HSE06+D3 predicts that TiP2O6F2 (space group P-3) (remark: doubtful: two programs disagree under rVV10) has a length of lattice vector c of 6.288 Å.
PET-MAD-S 1.6 (machine-learned potential) predicts that ZnMgSe2 (space group P3m1) has a volume per atom of 24.6 A^3/atom.
HSE12 gives GaFe (space group Cmcm) (remark: not the ground state) a density of states N(E) averaged over approximately EF ± 0.2 eV of 0.225 states/eV per atom, an electron spin polarization in an energy window around EF of -10.08 % and a largest local magnetic moment (spin contribution) of 3.042 μ_B.
rSCAN gives Rb2CsAt3 (space group P-3m1) (-0.5% (0001) biaxial strain) a strain energy Es of 0.101 meV/atom and a half-trace of the in-plane stress tensor (compression negative) of -0.055 GPa.
rMS-RPBEl predicts that Al5In2Sb7 (space group I-4m2) has a directionally averaged hole effective mass (harmonic mean) of 0.167 m_e.
PBEsol gives Li5NaTePo2 (space group Imm2) an orientationally averaged electronic relative permittivity εr,∞ of 5.507 and a polarization-averaged long-wavelength refractive index of 2.347.
r2SCAN predicts that Pd3CaSr2Si6 (space group C2/m) (remark: doubtful: it relaxed to a cell whose proportions differ from the given one's by over 8%) has a density of states N(E) averaged over approximately EF ± 0.4 eV of 0.258 states/eV per atom.
r2SCAN gives Ni2CdCa2 (space group Immm) (remark: without LO-TO splitting) a highest Γ-point phonon frequency of 210 1/cm.
r2SCAN gives In4Ca2S5O3 (space group Cm) a mean interatomic distance between oxygen and its 4 nearest neighbouring atoms of 2.281 Å and a mean interatomic distance between sulfur and its 4 nearest neighbouring atoms of 2.643 Å.
rSCAN predicts that SnZrScN (space group P-6m2) (at the lattice parameters of ScTiSnN) has a density of states N(E) averaged over approximately EF ± 0.2 eV of 0.291 states/eV per atom.
PET-OMat-S (machine-learned potential) gives AgPt7 (space group Fm-3m) a wavenumber of the lowest-lying optical phonon at the Brillouin zone centre (negative if imaginary) of 80.36 1/cm.
HSE06 gives PbZn2O4 (space group Fd-3m) a bulk modulus B0 of 156 GPa.